First-principles data

Q: What does LAK on r2SCAN geometries give for an O atom (bonded to 2 In and 1 Ga; 3.90 Å from the defect) at interstitial H (charge +1; as a hydroxyl; nearest metals Ga at 2.4 Å, In at 2.7 Å, Ga at 3.3 Å, Zn at 3.5 Å and Ga at 3.7 Å) in amorphous InGaZnO₄ with a low mass density of 4.75 g cm⁻³ (remark: such values missed their lab check; a learned potential made the glass)?
A: The ¹⁷O QCC (C_Q) is 5.36 MHz.